Simulation summary

Within PBEsol, polar orthorhombic (Pca21) Hf0.5Zr0.5O2 with Sc on 9.38% of the cation sites and V on 9.38% of the cation sites (stress-free, one quasi-random Hf13Zr13Sc3V3O64 cell, single domain, axis 1 the long one and 3 along the polarization as counted from fluorite) (remark: not checked against measurements; uncertain, as one strain is very soft; functionals disagree widely) is found to have a piezoelectric modulus d33 of -3.3 pm/V.